Computed values

According to PET-OMat-S (machine-learned potential), the (001) surface of TiB [Pnma] (4.6 Å film) has a surface energy σ of 2.76 J/m^2.
According to PET-OMat-S (machine-learned potential), InMo7 [Im-3m] has a G_VRH of 76.87 GPa, an E_VRH of 206.1 GPa, a C11 of 294.6 GPa, a C12 of 176.3 GPa, a C44 of 91.56 GPa and a largest normal-mode wavenumber at the simulation cell's Brillouin-zone center of 279.9 1/cm.
At the PBE0+D3(BJ) level, Sb_As (site 2 of 2) in ordered TaAs0.75P0.25 [#5] (1 of 12 replaced) shows a computed largest E_g near the Fermi energy of 0.822 eV.
According to CHGNet 0.3.0 (machine-learned potential), Hf4CN3 [#221] has a Θ_D (elastic) of 325.6 K.